First-principles data

| Crystal | Space group | System | Method | Remark | Result | experiment |
|---|---|---|---|---|---|---|
| NbWMoS6 | Cm | -1.5% biaxial strain in the (010) plane | PBE+D3(BJ) | - | density of states within about 0.2 eV of the Fermi energy 0.335 states/eV per atom; E_strain 4.151 meV atom⁻¹; average in-plane normal stress (+ tensile, − compressive) -2.393 GPa | - |
| cuprous fluoride (CuF) | I4/mmm | - | r2SCAN meta-GGA | - | density of states within about 0.2 eV of the Fermi energy 0.459 states/eV per atom; ⟨v_F⟩ 1.974 10⁵ m/s; spin polarisation in the vicinity of the Fermi level -59.66 %; maximum local spin moment 0.070 μB | - |
| Au2ZnSnTe4 | I-42m | - | RPBE | - | density of states within about 0.2 eV of the Fermi energy 0.191 states/eV per atom | - |
| In5Sb4As | R3m | - | vdW-DF-cx | doubtful | density of states within about 0.2 eV of the Fermi energy 0.035 states/eV per atom | - |
| B20 manganese monosilicide | - | - | DFT (PBE) | - | density of states within about 0.2 eV of the Fermi energy 0.650 states/eV per atom; spin polarisation in the vicinity of the Fermi level -42.24 %; maximum local spin moment 0.949 μB | ordered moment 0.4 μB (cubic B20, for Mn, helimagnetic ordered state) |
| Na6ZnSn2 | C2/m | +3.6% biaxial strain in the (010) plane | DFT (PBE) | - | density of states within about 0.2 eV of the Fermi energy 0.151 states/eV per atom | - |
| Sn4C3Ge | P3m1 | - | DFT-LDA | - | density of states within about 0.2 eV of the Fermi energy 0.233 states/eV per atom | - |
| lanthanum arsenide (LaAs) | P6_3/mmc | started as NiAs type | RPBE | doubtful | density of states within about 0.2 eV of the Fermi energy 0.067 states/eV per atom | - |
| AuSbTe2 | P3m1 | - | r2SCAN meta-GGA | - | density of states within about 0.2 eV of the Fermi energy 0.300 states/eV per atom | - |
| cubic double perovskite strontium chromium rhenium oxide | - | +1.5% biaxial strain in the (111) plane | DFT (PBE) | doubtful | density of states within about 0.2 eV of the Fermi energy 0.261 states/eV per atom; spin polarisation in the vicinity of the Fermi level -99.98 %; maximum local spin moment 2.359 μB; E_strain 4.752 meV atom⁻¹; average in-plane normal stress (+ tensile, − compressive) 4.355 GPa | - |
| AuBe5-type HfNi5 | - | at 10 GPa | DFT (PBE) | - | density of states within about 0.2 eV of the Fermi energy 1.071 states/eV per atom; spin polarisation in the vicinity of the Fermi level -13.38 %; maximum local spin moment 0.174 μB | - |
| NiAg | R-3m | +0.5% uniaxial strain along [0001] | DFT (PBEsol) | doubtful | density of states within about 0.2 eV of the Fermi energy 1.020 states/eV per atom | - |